Calculated properties

At the rev-vdW-DF2 level, NiCoI4 (#12) (+3% biaxial strain in the (100) plane, other dimensions held) shows a density of states within about 0.2 eV of the Fermi energy of 0.767 states/eV per atom, an electron spin polarization in an energy window around EF of 47.45 %, a largest on-site spin moment of 1.140 μ_B, an E_strained − E_unstrained of 13.73 meV atom⁻¹ and a mean in-plane stress (negative in compression) of 2.572 GPa. At the GGA-PBEsol level, PbSnNi3S2 (#166) (+3% biaxial strain in the (0001) plane) shows a density of states within about 0.2 eV of the Fermi energy of 0.504 states/eV per atom. At the TPSS level, TiTaCN (#123) shows a density of states within about 0.2 eV of the Fermi energy of 0.346 states/eV per atom and an avg. Fermi velocity vF of 7.950 10⁵ m/s. According to DFT-LDA, Hf2Ag (I4/mmm) (at 1.5 GPa) has a density of states within about 0.2 eV of the Fermi energy of 0.425 states/eV per atom and an avg. Fermi velocity vF of 4.791 10⁵ m/s. At the GGA-PBEsol level, PbSiCSn (#25) (on the lattice of GeSiCSn) shows a density of states within about 0.2 eV of the Fermi energy of 0.256 states/eV per atom and an avg. Fermi velocity vF of 8.586 10⁵ m/s. According to GGA-PBE, rutile WO2 has a density of states within about 0.2 eV of the Fermi energy of 0.314 states/eV per atom. According to DFT-LDA, HfMoC2 (P4/mmm) has a density of states within about 0.2 eV of the Fermi energy of 0.402 states/eV per atom and an avg. Fermi velocity vF of 6.591 10⁵ m/s. According to GGA-PBEsol, AlCu (#221) has a density of states within about 0.2 eV of the Fermi energy of 0.322 states/eV per atom and an avg. Fermi velocity vF of 8.945 10⁵ m/s. At the GGA-PBEsol level, HfTaC2 (R-3m) shows a density of states within about 0.2 eV of the Fermi energy of 0.278 states/eV per atom and an avg. Fermi velocity vF of 7.466 10⁵ m/s. According to rev-vdW-DF2, VNbMoSi6 (#3) (remark: doubtful: the k-mesh, or the interpolation on it, may be too coarse) has a density of states within about 0.2 eV of the Fermi energy of 0.391 states/eV per atom. According to GGA-PBEsol, Ti2Y2O3S3 (#115) (at 5 GPa) has a density of states within about 0.2 eV of the Fermi energy of 0.553 states/eV per atom, an electron spin polarization in an energy window around EF of -9.33 % and a largest on-site spin moment of 0.122 μ_B. According to GGA-PBE, NiAs-type CuSn (-4.5% uniaxial strain along [0001], other dimensions held) has a density of states within about 0.2 eV of the Fermi energy of 0.303 states/eV per atom and an avg. Fermi velocity vF of 11.86 10⁵ m/s. According to r²SCAN, a freestanding sheet of ordered NbS1.5Te0.5 has a density of states within about 0.2 eV of the Fermi energy of 0.780 states/eV per atom. At the GGA-PBE level, CoSi2 (#139) shows a density of states within about 0.2 eV of the Fermi energy of 0.363 states/eV per atom, an avg. Fermi velocity vF of 5.764 10⁵ m/s and an energy difference ΔE with respect to the fluorite structure of 353.2 meV atom⁻¹. According to GGA-PBEsol, SnHfS4 (#65) has a density of states within about 0.2 eV of the Fermi energy of 0.112 states/eV per atom. According to PBEsol+SOC, ordered PtGe0.5Si0.5 (#123) (at 8 GPa) has a density of states within about 0.2 eV of the Fermi energy of 0.485 states/eV per atom and an avg. Fermi velocity vF of 6.302 10⁵ m/s. According to GGA-PBEsol, Ag5Zn3 (#6) has a density of states within about 0.2 eV of the Fermi energy of 0.275 states/eV per atom. According to DFT-LDA, SnCuO2 (#99) (-1.5% biaxial strain in the (001) plane) (remark: doubtful) has a density of states within about 0.2 eV of the Fermi energy of 0.318 states/eV per atom and an avg. Fermi velocity vF of 4.151 10⁵ m/s. At the optB86b-vdW level, cubic perovskite RuBaO3 (#221) (at 8 GPa) shows a density of states within about 0.2 eV of the Fermi energy of 0.693 states/eV per atom, an electron spin polarization in an energy window around EF of 0.77 % and a largest on-site spin moment of 0.706 μ_B. At the GGA-PBE level, ordered Ta0.5Nb0.5W (#216) (at 12 GPa) shows a density of states within about 0.2 eV of the Fermi energy of 0.638 states/eV per atom and an avg. Fermi velocity vF of 7.340 10⁵ m/s. At the GGA-PBE level, CdAs (P63/mmc) shows a density of states within about 0.2 eV of the Fermi energy of 0.575 states/eV per atom, an avg. Fermi velocity vF of 7.601 10⁵ m/s and a structural energy difference relative to the Pbca form of 243.4 meV atom⁻¹. According to GGA-PBE, Pt5Mo (#8) has a density of states within about 0.2 eV of the Fermi energy of 0.976 states/eV per atom. According to GGA-PBE, BiSmCuO4 (I4mm) (+1.6% uniaxial strain along [100]) has a density of states within about 0.2 eV of the Fermi energy of 0.733 states/eV per atom, an electron spin polarization in an energy window around EF of 86.53 %, a largest on-site spin moment of 4.947 μ_B, an E_strained − E_unstrained of 1.412 meV atom⁻¹ and a σ (uniaxial, tension positive) of 2.052 GPa. At the GGA-PBE level, RuNiGe4 (R-3m) (+2% uniaxial strain along [11-20], other dimensions held) shows a density of states within about 0.2 eV of the Fermi energy of 0.498 states/eV per atom, an E_strained − E_unstrained of 2.826 meV atom⁻¹ and a σ (uniaxial, tension positive) of 2.527 GPa.